iron nickel boride FeNiB2 in Pmc21, (010) surface plane, d_slab = 3.9 Å by MACE-MPA-0 (machine-learned potential) -> γ_surf 2.19 J m⁻²
Li2In2SeS3 in C2, neutral Se-on-S antisite (site 2 of 2), 48-atom cell, from the pure elements by r²SCAN+D3(BJ) -> ΔE_f 0.33 eV
Cu3Ru intermetallic in Pm-3m by PBEsol -> theoretical density 10.08 g/cm^3, average nearest-neighbour interatomic distance 2.571 angstrom, a-axis lattice constant 3.635 angstrom, average bond length from Cu to its 12 closest atoms 2.571 angstrom, average bond length from Ru to its 12 closest atoms 2.571 angstrom
Sn4Pb4S4TeSe3 in R3m by PBE -> formation energy per atom -0.52 eV atom⁻¹